First-principles data

Compound; Symmetry; Case; Method; Remark; Result; expt.
WSnSeTe3; P3m1; at a pressure of 3 GPa; rev-vdW-DF2; -; DOS near E_F (about ±0.2 eV) 0.401 states/eV per atom; -
AuCu3; Pm-3m; constrained to the Ag3Au lattice; revPBE; -; DOS near E_F (about ±0.2 eV) 0.374 states/eV per atom; -
Tm; P63/mmc; -; PBE; -; "DOS near E_F (about ±0.2 eV) 7.610 states/eV per atom; ⟨v_F⟩ 0.477 10⁵ m/s; spin polarization P close to the Fermi level -86.57 %; maximum atom-resolved spin moment 1.194 μB"; ordered moment 7 μB (hexagonal, for Tm, neutron diffraction)
PbSiSe2Te; -; sheet; rVV10; -; DOS near E_F (about ±0.2 eV) 0.375 states/eV per atom; -
TiPbCSe; P3m1; -; rev-vdW-DF2; -; "DOS near E_F (about ±0.2 eV) 0.431 states/eV per atom; ⟨v_F⟩ 5.859 10⁵ m/s"; -
AuIn2; Fm-3m; -; rSCAN; -; "DOS near E_F (about ±0.2 eV) 0.327 states/eV per atom; ⟨v_F⟩ 12.09 10⁵ m/s"; -
Pb2BiNbO6; P4/mmm; -; r2SCAN; -; DOS near E_F (about ±0.2 eV) 0.169 states/eV per atom; -
Zr2CSi; Pmmn; -; LAK; -; DOS near E_F (about ±0.2 eV) 0.209 states/eV per atom; -
Al2Te3; -; sheet; PBE+D4; -; DOS near E_F (about ±0.2 eV) 0.261 states/eV per atom; -
NbTi6Sc; P-6m2; -; r2SCAN+rVV10; -; DOS near E_F (about ±0.2 eV) 0.959 states/eV per atom; -
ReMo2WS8; -; sheet, strained +1.2% along both in-plane axes; PBE; -; "DOS near E_F (about ±0.2 eV) 0.338 states/eV per atom; elastic strain energy 3.079 meV atom⁻¹; mean in-plane 2D stress (positive = tensile) 1.476 N/m"; -
ScBN2; R-3m; -; vdW-DF-cx; doubtful; DOS near E_F (about ±0.2 eV) 0.156 states/eV per atom; -
Zr2Ag; I4/mmm; at 1.5 GPa; RPBE; -; "DOS near E_F (about ±0.2 eV) 0.632 states/eV per atom; ⟨v_F⟩ 4.153 10⁵ m/s"; -
AgBiO3; R-3; -; PBE; doubtful; DOS near E_F (about ±0.2 eV) 0.220 states/eV per atom; -
NbTiSr2O6; P4/mmm; +2.4% (110) biaxial strain; PBEsol; -; "DOS near E_F (about ±0.2 eV) 0.219 states/eV per atom; elastic strain energy 16.09 meV atom⁻¹; mean in-plane stress σ_∥ (positive = tensile) 8.545 GPa"; -
Al6Cu2Rh; C2/m; at a pressure of 5 GPa; PBE; doubtful; DOS near E_F (about ±0.2 eV) 0.277 states/eV per atom; -